Simulation summary

We ran DFT (PBEsol) on K2I3Br in C2/m, No. 12 and found that its cell volume per atom is 49.6 Å^3/atom.
We ran DFT (PBEsol) on Co4Ni3Pt3 in Cmmm, No. 65 (remark: doubtful: it relaxed to a cell whose proportions differ from the given one's by over 8%) and found that its cell volume per atom is 11.9 Å^3/atom.